Calculated properties

Q: What does HSE06 give for YIrAl in P-62m?
A: The density of states within about 0.2 eV of the Fermi energy is 0.494 states/eV per atom.

Q: What does r2SCAN give for UAsTe in P4/nmm, No. 129 (under biaxial strain of +4.5% in the (001) plane)?
A: The density of states within about 0.2 eV of the Fermi energy is 1.235 states/eV per atom, the near-EF spin polarization is 84.42 %, the largest on-site spin moment is 2.453 μ_B, the E_strain is 38.82 meV per atom and the mean in-plane stress σ∥ (positive = tensile) is 5.065 GPa.
When unstrained UAsTe (I4/mmm) is measured, the ordered moment is 1.29 μB (for U, neutron diffraction).

Task: estimate the PBEsol+SOC result for rutile-type IrO2.
Answer: density of states within about 0.2 eV of the Fermi energy 0.461 states/eV per atom

Q: What does LDA give for Sn2SeTe in P21/m, No. 11 (using the Ge2SeTe cell parameters)?
A: The density of states within about 0.2 eV of the Fermi energy is 0.174 states/eV per atom.

Q: What does r2SCAN give for CaPdPO6 in P312 (remark: doubtful: the average over energy may be far from the value at the Fermi level itself, and can even change the other way)?
A: The density of states within about 0.2 eV of the Fermi energy is 0.659 states/eV per atom.

Task: estimate the rev-vdW-DF2 result for C2GeSi in R3m, No. 160 (under 4 GPa pressure).
Answer: density of states within about 0.2 eV of the Fermi energy 0.254 states/eV per atom

Task: estimate the r2SCAN result for NiAg2Sn3 in P3m1.
Answer: density of states within about 0.2 eV of the Fermi energy 0.521 states/eV per atom

Task: estimate the TASK result for Pu in Fddd, No. 70 (under biaxial strain of +3.6% in the (010) plane).
Answer: density of states within about 0.2 eV of the Fermi energy 2.011 states/eV per atom and average Fermi velocity 2.535 10⁵ m/s

Q: What does rev-vdW-DF2 give for IrB in Cmcm, No. 63 (under biaxial strain of -1.5% in the (010) plane)?
A: The density of states within about 0.2 eV of the Fermi energy is 0.138 states/eV per atom.

Q: What does PBEsol give for ReFeAl in I4mm, No. 107 (using the MnFeAl cell parameters)?
A: The density of states within about 0.2 eV of the Fermi energy is 0.692 states/eV per atom and the average Fermi velocity is 2.279 10⁵ m/s.

Task: estimate the r2SCAN result for CrPt4Cu3 in I4/mmm, No. 139.
Answer: density of states within about 0.2 eV of the Fermi energy 0.554 states/eV per atom, near-EF spin polarization 21.24 % and largest on-site spin moment 2.981 μ_B

Q: What does PBEsol give for ScIrCoSn in F-43m, No. 216?
A: The density of states within about 0.2 eV of the Fermi energy is 0.329 states/eV per atom, the average Fermi velocity is 4.837 10⁵ m/s, the near-EF spin polarization is 78.98 %, the VRH shear modulus G is 72.29 GPa, the Young's modulus E in the Hill approximation is 190.7 GPa and the C11 is 238.2 GPa.

Q: What does r2SCAN give for LuScSi in I4/mmm, No. 139?
A: The density of states within about 0.2 eV of the Fermi energy is 1.004 states/eV per atom.

Q: What does r2SCAN give for Fe3Pt2Ni5 in P4/mmm, No. 123?
A: The density of states within about 0.2 eV of the Fermi energy is 0.930 states/eV per atom, the near-EF spin polarization is -62.48 % and the largest on-site spin moment is 3.000 μ_B.

Task: estimate the HSE06+D3(BJ) result for 1T-Nb2CS2 in P-3m1, No. 164.
Answer: density of states within about 0.2 eV of the Fermi energy 0.235 states/eV per atom

Q: What does BEEF-vdW give for NbMn2Ga in Fm-3m (on the lattice of MoMn2Ga)?
A: The density of states within about 0.2 eV of the Fermi energy is 0.851 states/eV per atom, the average Fermi velocity is 1.958 10⁵ m/s, the near-EF spin polarization is -92.36 % and the largest on-site spin moment is 1.276 μ_B.

Q: What does BEEF-vdW give for Cu4In3Sn3 in P3m1, No. 156 (using the Au4In3Sn3 cell parameters) (remark: doubtful)?
A: The density of states within about 0.2 eV of the Fermi energy is 0.388 states/eV per atom.

Task: estimate the r2SCAN-L result for TiMo4Cu in F-43m.
Answer: density of states within about 0.2 eV of the Fermi energy 1.280 states/eV per atom

Q: What does WC give for Mn2TiS4 in Cm, No. 8 (under biaxial strain of -1.6% in the (001) plane)?
A: The density of states within about 0.2 eV of the Fermi energy is 0.637 states/eV per atom, the near-EF spin polarization is -4.81 % and the largest on-site spin moment is 4.104 μ_B.

Q: What does r2SCAN give for TiZnSn in P63/mmc, No. 194 (using the TiZnAl cell parameters)?
A: The density of states within about 0.2 eV of the Fermi energy is 0.981 states/eV per atom, the C11 is 208.3 GPa, the C12 is 272.3 GPa, the C13 is 149.5 GPa, the C33 is 213.1 GPa and the C44 is 90.20 GPa.

Q: What does AM05 give for Mn2SiGe in P21, No. 4?
A: The density of states within about 0.2 eV of the Fermi energy is 0.852 states/eV per atom, the near-EF spin polarization is 8.14 % and the largest on-site spin moment is 1.853 μ_B.

Task: estimate the LAK result for Pt3TeSe5 in R3, No. 146.
Answer: density of states within about 0.2 eV of the Fermi energy 0.165 states/eV per atom

Task: estimate the r2SCAN+rVV10 result for La2Ru2CPb2 in C2/m.
Answer: density of states within about 0.2 eV of the Fermi energy 0.516 states/eV per atom

Q: What does r2SCAN+SOC give for Sc6AlSn in P4/mmm (+4.5% shear strain between [001] and [100])?
A: The density of states within about 0.2 eV of the Fermi energy is 1.683 states/eV per atom, the E_strain is 7.185 meV per atom and the shear stress is 2.281 GPa.